Compound  Space group  Method  Result
TiTaC2  R-3m  r²SCAN  lowest principal value of ρe-ph at 300 K from the r2SCAN functional 15.04 μΩ·cm; resistivity anisotropy ρ_max/ρ_min (r2SCAN) 1.04; r2SCAN electron-phonon resistivity at 77 K in the Ziman approximation 1.40 μΩ·cm; relative temperature coefficient of the electron-phonon resistivity, d(ln ρ)/dT, at 300 K 0.46 % per K; Drude momentum relaxation time at T = 300 K calculated with r²SCAN 7.9 fs; Drude plasma frequency calculated with r2SCAN 6.36 eV
NbPtP  P-6m2  PBE  heat of formation -0.57 eV per atom